Simulation summary

an extra Ca atom in fluorosilicate glass (SiOF) with 7% F, charge 0, mean over cells' lowest sites; HSE06 on r2SCAN geometries (remark: not checked against measurements; the glass is a bond-switching model); solution energy relative to a free Ca atom -1.99 eV